The etch step (*C)2SiF2 + HF(g) + H2O(g) → (*C)SiF3 + *CH + H2O(g) (HF breaking the Si-C back bond, with H2O as the proton's relay; once the site has reacted with 1 HF) on 4H-SiC(0001) surface with each topmost Si atom terminated by one H atom (supercell cross-section 0.98 nm²) was studied in r2SCAN+rVV10 (remark: this method missed its lab check on barriers; on the hexagonally stacked one of this polytype's two terraces; other bonds change too), where its E_a,rev (from adsorbed products) equals 2.65 eV. a free pair of neutral tellurium and platinum atoms (lowest electronic state found, relative to the separated-atom limit) was studied in scalar-relativistic LDA (remark: not checked against measurements), where its interatomic potential energy U(r) at r = 0.4 Å equals 8678.1 eV, its interatomic potential energy U(r) at r = 0.45 Å equals 6040.1 eV, its interatomic potential energy U(r) at r = 0.5 Å equals 4354.2 eV, its interatomic potential energy U(r) at r = 0.6 Å equals 2428.7 eV, its interatomic potential energy U(r) at r = 0.7 Å equals 1398.2 eV and its interatomic potential energy U(r) at r = 0.8 Å equals 827.5 eV. The reaction O-H* + HfCp(NMe2)3 → O-Hf(NMe2)3* + CpH (first ligand exchange) on monoclinic HfO2(-111) with hydroxyl coverages of 2.3 OH/nm² (terminal) and 2.3 OH/nm² (bridging) (periodic surface cell, 1.31 nm²) was studied in r2SCAN+rVV10, where its Bader net atomic charge on the reacting H atom, transition state equals 0.37 e and its Bader net atomic charge on the reacting Hf atom, transition state equals 2.49 e. Within RPBE//r2SCAN+rVV10, the removal of one surface atom as H2O(g) on initially bare amorphous Al2O3, after adsorbing 14.4 HF per nm² (1.11 nm² cell) (remark: not checked against measurements; a rebuilt layer, which a real surface needn't reach; an upper bound; one patch of a glass that a learned potential made; the slab may be too thin) is found to have an energy required for removal at the least strongly held site found, any ligands being taken from the surface of 0.22 eV.